DFT results

A neutral vacancy on the Nb sublattice in VNb2Ta3C6 in C2/m (36-atom cell) was studied in r2SCAN+SOC, where its DOS within ~0.4 eV of E_F equals 0.331 states/eV per atom.

Mn substituting for Si in Nb3Si2 in P4/mbm (1 in 12) was studied in HSE, where its DOS within ~0.4 eV of E_F equals 0.422 states/eV per atom, its spin polarization around the Fermi energy equals -11.74 %, its net spin magnetisation per cell equals 3.294 μB and its highest spin magnetic moment among all atomic sites equals 3.805 μB.

In substituting for Rh in Ca3CoRhO6 in R-3c (1 in 4) was studied in r²SCAN (remark: doubtful: the run may have ended in a false, metastable or unconverged electronic or spin state), where its DOS within ~0.4 eV of E_F equals 0.368 states/eV per atom and its spin polarization around the Fermi energy equals -75.41 %.

Within r²SCAN, a neutral vacancy on the Sr sublattice in ZnAu7Sr2 in P-4m2 (30-atom cell) is found to have a DOS within ~0.4 eV of E_F of 0.349 states/eV per atom.

Within GGA-PBEsol, a Ga-for-Sn substitution in SnInAg6 in P-6m2 (1 in 6) is found to have a DOS within ~0.4 eV of E_F of 0.286 states/eV per atom.

Within DFT-LDA, a neutral vacancy on the Ni sublattice (next to 8 Al and 6 Ni) in Al2CuNi3 in P4/mmm (24-atom cell) (remark: doubtful: the average over energy may be far from the value at the Fermi level itself, and can even change the other way) is found to have a DOS within ~0.4 eV of E_F of 0.462 states/eV per atom.

Within DFT-LDA, chromium in Im-3m is found to have a DOS within ~0.4 eV of E_F of 0.772 states/eV per atom.

Within HSE, AlIrSc2 in Fm-3m is found to have a DOS within ~0.4 eV of E_F of 0.263 states/eV per atom.

Within GGA-PBEsol, Zn substituting for Fe in FeCo3Ga2 in P4/mmm (1 in 4) is found to have a DOS within ~0.4 eV of E_F of 0.558 states/eV per atom, a spin polarization around the Fermi energy of -5.50 %, a net spin magnetisation per cell of 14.94 μB and a highest spin magnetic moment among all atomic sites of 2.819 μB.

A P-for-S substitution in Ti5As2S in Pbam (1 in 4) was studied in GGA-PBEsol, where its DOS within ~0.4 eV of E_F equals 0.738 states/eV per atom.

A Ta-for-Sc substitution (3-fold site) in Sc4P3Te in P6_3/mmc (3.12% Ta) was studied in GGA-PBEsol, where its DOS within ~0.4 eV of E_F equals 0.287 states/eV per atom.

Within r2SCAN+SOC, a neutral vacancy on the Pd sublattice in Pd2PtSc in P4/mmm (32-atom cell) is found to have a DOS within ~0.4 eV of E_F of 0.605 states/eV per atom.

Within HSE, a N-for-B substitution in Ru7B3 in P6_3mc (1 in 12) is found to have a DOS within ~0.4 eV of E_F of 0.614 states/eV per atom.

A neutral vacancy on the La sublattice (next to 6 B, 2 La and 12 Ni) in GaNi3LaB in P-31m (36-atom cell) was studied in r²SCAN, where its DOS within ~0.4 eV of E_F equals 0.462 states/eV per atom.

Within DFT-LDA, ordered CaPtSi0.5Ge0.5 in P2_1 is found to have a DOS within ~0.4 eV of E_F of 0.296 states/eV per atom.

A neutral vacancy on the S sublattice (next to 3 Ta) in WTaS4 in P-6m2 (24-atom cell) was studied in rev-vdW-DF2, where its DOS within ~0.4 eV of E_F equals 0.256 states/eV per atom.

GaAuBa3 in Fmmm was studied in vdW-DF3-opt2, where its DOS within ~0.4 eV of E_F equals 0.855 states/eV per atom.

FeBa3N3 in P6_3/m was studied in GGA-PBEsol, where its DOS within ~0.4 eV of E_F equals 0.344 states/eV per atom and its highest spin magnetic moment among all atomic sites equals 1.341 μB.

Sb substituting for Se (next to 1 Ta and 2 W) in a sheet of TaWS2Se2 (1 in 12) was studied in HSE, where its DOS within ~0.4 eV of E_F equals 0.278 states/eV per atom.

Within HISS, a neutral S vacancy (site 5 of 5) in Mo3ReS5Se3 in Cm (24-atom cell) is found to have a DOS within ~0.4 eV of E_F of 0.271 states/eV per atom.

A Pd-for-Ga substitution in GaMo2C MAX phase (1 in 8) was studied in HSE, where its DOS within ~0.4 eV of E_F equals 0.422 states/eV per atom.

Within r²SCAN, an Ir-for-Si substitution in B20 nickel monosilicide in P2_13 (1 in 16) is found to have a DOS within ~0.4 eV of E_F of 0.321 states/eV per atom.

Within r²SCAN, a neutral vacancy on the In sublattice (8-fold site) in In4ScY3 in P4/mmm (32-atom cell) is found to have a DOS within ~0.4 eV of E_F of 0.622 states/eV per atom.

Within r2SCAN+SOC, an Y-for-Zr substitution in In5IrZr in P4/mmm (1 in 4) is found to have a DOS within ~0.4 eV of E_F of 0.378 states/eV per atom.